Calculated properties

crystal, space group, case, functional, result
Y4SnPTe2, #74, "ordered, space group C2/m, 62% unlike pairs", HSEsol, density of states within about 0.4 eV of the Fermi energy 0.233 states/eV per atom
Au4Sn2BiSb, #22, -, GGA-PBEsol, density of states within about 0.4 eV of the Fermi energy 0.456 states/eV per atom; ΔE relative to the I4/mmm configuration -2.651 meV/atom
Zn6GeO8, #225, under 6 GPa, N12, density of states within about 0.4 eV of the Fermi energy 0.193 states/eV per atom
La4In5Se13, #55, same cell size and shape as La4In5S13, v2-sregTM, density of states within about 0.4 eV of the Fermi energy 0.157 states/eV per atom
BaCoO2, #67, biaxially strained by -1.5% in the (010) plane, GGA-PBEsol, density of states within about 0.4 eV of the Fermi energy 0.782 states/eV per atom; largest single-site spin moment (m_max) 1.972 Bohr magnetons; mean biaxial stress (tension positive) -3.372 GPa
Ni5AuIn9, #157, -, HSE, density of states within about 0.4 eV of the Fermi energy 0.230 states/eV per atom
C20H16Br4FeS8Se8, P-1, -1% uniaxial strain along [010], rVV10, density of states within about 0.4 eV of the Fermi energy 0.124 states/eV per atom; degree of spin polarisation around EF -42.20 %; largest single-site spin moment (m_max) 3.595 Bohr magnetons
TiMnV4Mo2, Pmmn, -, r²SCAN, density of states within about 0.4 eV of the Fermi energy 1.020 states/eV per atom